the niobium chromium carbide NbCrC$_2$ (space group P4/mmm, no. 123) was studied in AM05, where its density of states within about 0.4 eV of the Fermi energy equals 0.633 states/eV per atom, its spin polarisation in the vicinity of the Fermi level equals 40.37 % and its largest local magnetic moment (spin contribution) equals 1.685 μ_B.
Within r2SCAN+D3(BJ), Ga$_3$K$_3$S$_3$SeTe$_2$ (space group P31m, no. 157) (lattice fixed to that of Tl$_3$Ga$_3$S$_3$Te$_2$Se) is found to have a mean nearest-neighbor separation of 2.742 angstrom and an average distance from the K site to its 4 nearest neighbors of 3.362 angstrom.